Calculations on a C_B-V_B pair in cubic BN (charge -1, spin 1/2, about Cs symmetry, nucleus: B with 4 N at 1.51 to 1.59 Å, 1.51 Å from the atom with the most spin) with r2SCAN on HSE06 geometries yield a nuclear quadrupole coupling constant of ¹¹B of 0.53 MHz and a ∫(ρ↑ − ρ↓) dV over the atom's Voronoi cell of -0.010 electrons.